Calculated properties

- clean Ag(111) surface, surface Ag atom (bonded to 9 Ag, and to Cl of the adsorbate; level with the adsorbate-free surface's top heavy atom; one of 3 alike) beside the adsorbed product of the step MoO2Cl2 → MoO2Cl* + Cl*, surface concentration Γ = 0.87 nm⁻²: r2SCAN+rVV10 (remark: the product may have lower forms) shortest bond length Ag-Ag 2.84 Å, longest bond length Ag-Ag 3.02 Å, bond length Ag-Cl (to the adsorbate) 2.64 Å